Calculated properties

r2SCAN+rVV10 run on PdCrO4 in I41md, (110) surface, 8.9 Å film finished: density of states within about 0.2 eV of the Fermi level = 0.182 states/eV per atom, spin polarisation near the Fermi level = 99.39 %, largest spin moment on one atom = 1.870 μB
HSE12 run on CsKZn2As2 in P-3m1, (11-20) surface, 4.2 Å film finished: ionization potential = 3.41 eV
HSE06 run on Al4NP3 in Cm (remark: doubtful: it includes the strain energy of another functional's geometry) finished: formation energy = -0.75 eV per atom
SevenNet-l3i5 (machine-learned potential) run on cubic Ca6NbO8 in Fm-3m, neutral vacant calcium site, supercell size: 30 atoms, reference: pure elements finished: formation energy = 0.86 eV
HSE06 run on hexagonal VIr3 in P63/mmc, (0001) face, 4.3 Å thin film (remark: doubtful: it includes the strain energy of another functional's geometry) finished: surface energy = 2.83 J/m²
HSE06 run on LaAlO3 in C2/c, (010) surface, 9.8 Å film finished: ionization potential = 6.22 eV
WC run on hexagonal LaIr2Al3 in P6/mmm, substitutional yttrium impurity at the lanthanum site, substitution level 1/6 finished: density of states within about 0.4 eV of the Fermi level = 0.565 states/eV per atom
revTPSS run on rhombohedral Cu5Ge in R32, substitutional zinc impurity at the germanium site, substitution level 1/4 finished: density of states within about 0.4 eV of the Fermi level = 0.285 states/eV per atom
r2SCAN run on stannite-type Cu2ZnGeTe4, substitutional rhenium impurity at the germanium site, substitution level 1/5 finished: substitution energy = 2.34 eV
HSEsol run on tetragonal SrRuIrSi2 in I-4m2, (100) face, 10.4 Å thin film finished: density of states within about 0.2 eV of the Fermi level = 0.380 states/eV per atom
r2SCAN run on hexagonal Sc6CrTe2 in P-62m, substitutional selenium impurity at the tellurium site, substitution level 1/6 finished: lattice constant a = 7.605 Å, lattice constant c = 3.927 Å, mean distance from the doped site to its 9 nearest neighbours = 2.996 Å, change in volume per atom = -1.612 %
r2SCAN+SOC run on tetragonal MgHfBi in P4/nmm, (100) face, 10.8 Å thin film finished: work function = 3.96 eV
r2SCAN+SOC run on rhombohedral BaAgZn2 in R-3m, (11-20) face, 9.0 Å thin film finished: computed band gap = 0.00 eV
SevenNet-0 (machine-learned potential) run on Ti3MoCo2Si2Ge in Pm finished: formation energy = -0.75 eV per atom
r2SCAN+rVV10 run on orthorhombic Ni4CuRhAl8 in Cmmm finished: computed band gap = 0.00 eV
HSE06 run on monoclinic CdZnGeO4 in Cm, substitutional nitrogen impurity at the oxygen site (site 4 of 8), with 4.17% nitrogen finished: computed widest gap near the Fermi level = 2.043 eV, computed gap between filled and empty levels = 2.043 eV, net spin moment of the cell = 1 μB, largest spin moment on one atom = 0.636 μB